Crystal & Symmetry & Functional & Energy of formation [eV per atom] \\
\hline
In$_2$GaSb$_3$ & P3m1, No. 156 & PBE & -0.1 \\
TaZrW$_2$ & P2/m, No. 10 & PBEsol & 0.1 \\